## Cd3SnPb2As3Sb3 (Cm)
DFT (r2SCAN) results
volume: 33 Å3/atom